First-principles data

| compound | theory | remark | result |
|---|---|---|---|
| single Sr atom on unsupported 1H-phase MoTe2 monolayer with one Mo atom removed | HSE06+rVV10 on r²SCAN+rVV10 geometries | not checked against measurements; leaving the opening costs more | barrier to cross the sheet from its most stable binding site 2.28 eV |
| single Ta atom on freestanding monolayer 1H-MoTe2 with an O_Te substitutional defect in the upper face | rev-vdW-DF2 on r²SCAN+rVV10 geometries | not checked against measurements; the top is a crossing of two electronic states; the path crosses beside the opening | barrier to cross the sheet from its most stable binding site 4.54 eV |
| one C atom on freestanding graphene with an SW defect | r²SCAN+rVV10 | r2SCAN+rVV10 missed the one such barrier measured; bonds of the sheet break open; only between two bound sites, not for getting free; leaving the opening costs more; changing places with one of the sheet's atoms may be far easier | energy barrier for crossing the sheet from the most stable site 3.19 eV |